formula, symmetry, case, theory, theoretical bandgap of the junction crystal including SOC [eV]
RbCuBr2, No. 15, "donors: 10, acceptors: 10, bias: 0.3", "HSE06 with spin-orbit coupling, on the junction's k-mesh", 3.50
MgMoN2, P63/mmc, -, "HSE06 with spin-orbit coupling, on the junction's k-mesh", 1.23
SrMg3SnN4, No. 8, -, "HSE06 with spin-orbit coupling, on the junction's k-mesh", 2.03
Mg2VN3, No. 36, -, "HSE06 with spin-orbit coupling, on the junction's k-mesh", 3.05